LiNbO3-type zinc metatitanate
functional: r²SCANh
ε(0): 32.6
lab value: ZnTiO3 (ilmenite, R-3): static permittivity 19 (ceramic, microwave, 10 GHz)

orthorhombic KNaAl2Bi2Sb6 in No. 31, temperature: 600, bands: hse06, carriers: electrons, doping: 19
functional: r²SCAN's bands fitted to HSE06's (with spin-orbit coupling)
HSE06+SOC band gap of the bands used: 0.43 eV